HfZrTi2S8 [Pm], Ta(Ti) center (site 1 of 2), 1 out of 4 by PET-OMat-S (machine-learned potential) => substitutional energy 0.78 eV
ZrN [P-3m1], C(N) center, 1 out of 18 by MACE-MPA-0 (machine-learned potential) => substitutional energy 1.73 eV
defect chalcopyrite HgGa2Se4, Br(Se) center, 1 out of 20 by PET-OMat-S (machine-learned potential) => substitutional energy -0.12 eV
HfTiO4 [Pmc21], Sc(Ti) center, 1 out of 4 by PBEsol => substitutional energy 1.68 eV
Hf2CuZnSi4 [P-4m2], Al(Zn) center, 1 out of 4 by PBEsol => substitutional energy -0.06 eV
HgInGaTe4 [I-4], Cd(In) center, 1 out of 5 by r2SCAN => substitutional energy 0.76 eV
Ba2ZrRuO6 [P4/mmm], Cs(Ba) center, 1 out of 8 by r2SCAN => substitutional energy 3.92 eV
VTaNbC3 [P3m1], Hf substituting for Nb, 1 in 4 by r2SCAN (remark: doubtful: the cells may differ in a second way, such as a distortion that only some of them made, so their differences needn't come from the stated change) => substitutional energy -1.06 eV
SnGe2O6 [C2], Ag(Sn) center, 1 out of 4 by RPBE (remark: doubtful: it includes the strain energy of another functional's geometry) => substitutional energy 7.08 eV
1T-RhTe2, P(Te) center, 1 out of 18 by LDA (remark: doubtful: it includes the strain energy of another functional's geometry) => substitutional energy 0.54 eV
Ag3Zn2 [R-3m], Mg(Zn) center, 1 out of 14 by PBE => substitutional energy -0.34 eV
beta-Ge3N4 [P63/m], S(N) center (site 1 of 2), 1 out of 16 by PET-OMat-S (machine-learned potential) => substitutional energy 1.67 eV
Si4CGe3 [Amm2], Sb substituting for Ge (site 2 of 2), 1 in 12 by AM05 (remark: doubtful: it includes the strain energy of another functional's geometry) => substitutional energy 0.75 eV
In3As2Sb [I-4m2], Se(Sb) center, 1 out of 5 by PBE (remark: doubtful: it includes the strain energy of another functional's geometry) => substitutional energy -0.75 eV
In4GaAlAs6 [P3m1], Sn substituting for In (site 3 of 4), 1 in 12 by PET-OMat-S (machine-learned potential) => substitutional energy 0.44 eV
InGaPAs [R3m], Sn(P) center (next to 1 Ga and 3 In), 1 out of 8 by RPBE (remark: doubtful: it includes the strain energy of another functional's geometry) => substitutional energy 1.82 eV
In2Ga2P3As [R3m], Cd(In) center (next to 4 P), 1 out of 8 by PBE (remark: doubtful: it includes the strain energy of another functional's geometry) => substitutional energy 0.73 eV
rhombohedral Sb, Ge(Sb) center, 1 out of 32 by LDA (remark: doubtful: it includes the strain energy of another functional's geometry) => substitutional energy 0.19 eV
β-Si3N4, Se(N) center (site 2 of 2), 1 out of 16 by r2SCAN (remark: doubtful: it includes the strain energy of another functional's geometry) => substitutional energy 7.10 eV
WSiC2 [P3m1], Cr(W) center (site 1 of 2), 1 out of 8 by vdW-DF-cx (remark: doubtful: it includes the strain energy of another functional's geometry) => substitutional energy -0.15 eV
Ga3Al3PSb5 [P3m1], Sn(Al) center (site 2 of 3), 1 out of 9 by optB88-vdW (remark: doubtful: it includes the strain energy of another functional's geometry) => substitutional energy 1.22 eV
RbNaH2O2 [Pm], N(O) center (5-fold site), (001) biaxial strain ε∥ = +1% (ordered-cell indexing), 1 of 12 sublattice sites by PBE => substitutional energy 4.82 eV
LiC [Immm], Mg(Li) center, biaxial ε∥ = -1% on (001), doping level 1/32 by PBEsol (remark: doubtful: it includes the strain energy of another functional's geometry) => substitutional energy 0.92 eV
calcite-type GaBO3 [R-3c], Sn substituting for B, 1 in 8 by PBEsol => substitutional energy 6.53 eV